DFT results

Ag2HgSnS2Se2 (space group Fmm2), -2.4% biaxial strain in the (001) plane; BEEF-vdW; volume: 27.7 Å³/atom
CdTe6Zn5 (space group P31m, trigonal); AM05; hole mass (harmonic mean over directions): 0.230 m_e; energy of mixing from ZnTe and CdTe in the P63mc structure: 1.828 meV/atom
AuCd2InS4 (space group I-42m, tetragonal); HSE06; theoretical smallest direct gap: 1.126 eV
AlInS2 (space group R-3m, rhombohedral); r²SCAN+rVV10; density of states within about 0.2 eV of the Fermi level: 0.065 states/eV per atom
Co2NiTa (space group P4/mmm, tetragonal), on the lattice of TaRh2Ni; LDA (VWN); density of states within about 0.2 eV of the Fermi level: 0.787 states/eV per atom; mean Fermi velocity: 1.964 10⁵ m/s; spin polarisation near the Fermi level: -65.41 %; largest spin moment on one atom: 0.464 μB
Hf2ZnN (space group P63/mmc), at 1.5 GPa; r2SCAN; lattice constant a: 3.212 Å; lattice constant c: 13.77 Å; density: 11.78 g/cm³; mean distance to the nearest neighbour: 2.392 Å; shortest distance from Zn to its first shell of neighbours: 2.883 Å; longest distance from Zn to its first shell of neighbours: 3.212 Å
Cs3Na2RbSb2 (space group P3m1, trigonal); r2SCAN (remark: doubtful); lattice constant c: 12.42 Å
NO2SrTa (space group P4mm, tetragonal); PBEsol (remark: doubtful); mean electronic relative permittivity: 5.947; long-wavelength refractive index (mean over directions): 2.439